Simulation summary

| formula | symmetry | system | functional | remark | VBM offset below the O₂/H₂O redox level at pH 7 (HSE06) [eV] |
|---|---|---|---|---|---|
| Li2CdSiTe3Se | Cm | (110) surface, against: water | band alignment (HSE06, as a correction to r²SCAN+rVV10) | from the mean of two faces 0.6 eV apart; about 0.8 eV more on a face of like energy; a learned potential puts a cut that couldn't be used 0.05 J/m² lower | 0.39 |
| tetragonal Ag1 Al2 Li1 Se4(101) surface | I-4 | against: water | band alignment (HSE06, as a correction to r²SCAN+rVV10) | from the mean of two faces 0.5 eV apart; about 0.4 eV less on a face of like energy | 1.29 |
| Li6Cd2ZnSi3Se12 | I-4 | (116) surface | band alignment (HSE06, as a correction to r²SCAN+rVV10) | about 0.4 eV less on a face of like energy | 1.86 |